formula; symmetry; case; functional; remark; strain energy per atom [meV per atom]
Ir2PtNiSi4 (iridium platinum nickel silicide); Pm; -0.8% biaxial strain parallel to (100); DFT-PBE; doubtful; 2.028